DFT results

Q: What does MACE-MPA-0 (machine-learned potential) give for a neutral gallium interstitial (Gaᵢ) in In₂GaAlO₆ (P6̄m2) (30-atom cell, from the pure elements)?
A: The formation energy is 4.22 eV.

Task: estimate the revPBE result for Se substituting for As in Tl3AsS3 (R3m) (1 in 4) (remark: doubtful: it includes the strain energy of another functional's geometry).
Answer: substitution energy 1.81 eV

In the lab, undoped SiC (15R, R3m) shows a band gap of 3.05 eV (indirect, exciton gap).
Q: What does SCAN give for carbon-site nitrogen (N_C) (site 4 of 5) in 15R-silicon carbide (20% N)?
A: The theoretical widest gap near the Fermi level is 1.362 eV and the theoretical gap between filled and empty levels is 0.000 eV.

Task: estimate the HSEsol result for a sheet of WMoTe2Se2.
Answer: theoretical band gap 0.00 eV